Simulation summary

[DFT-r2SCAN] Mn3Fe6Pt2Pd [Pmm2], Al substituting for Pt (next to 6 Fe, 6 Mn, 1 Pd and 1 Pt), 1 in 4: unit-cell parameter a = 4.128 angstrom, length of lattice vector b = 4.176 angstrom, lattice parameter c = 9.354 angstrom, average bond length at the dopant site (14 nearest neighbors) = 2.770 angstrom, per-atom volume change ΔV/V_0 = -1.455 %